Computed values

HfZrO4 (Pc), Al on Zr's site next to Ta on Hf's site, polar orthorhombic phase, Hf and Zr in alternate (001) planes, charge -1, spin 1/2, about C1 symmetry, nucleus: Zr with 7 O at 2.05 to 2.31 Å, 3.43 Å from the atom with the most spin by DD-PBE0 on HSE06 geometries (remark: not checked against measurements) => ⁹¹Zr nuclear quadrupole coupling constant (NQCC) 19.6 MHz
monoclinic ZrO2 (P21/c), Ta substituting for Zr neighboring N substituting for O, charge +1, spin 1/2, on the O site with 3 Zr at a mean 2.09 Å, about C1 symmetry, nucleus: Zr with 6 O at 2.06 to 2.25 Å and 1 N at 2.18 Å, 2.18 Å from the atom with the most spin by DD-PBE0 on HSE06 geometries (remark: not checked against measurements; this charge is never the stable one) => ⁹¹Zr nuclear quadrupole coupling constant (NQCC) -24.8 MHz